Simulation summary

Crystal; Case; Functional; E_vac − E_CBM [eV]
BiSbSe3; sheet; GGA-PBEsol; 5.07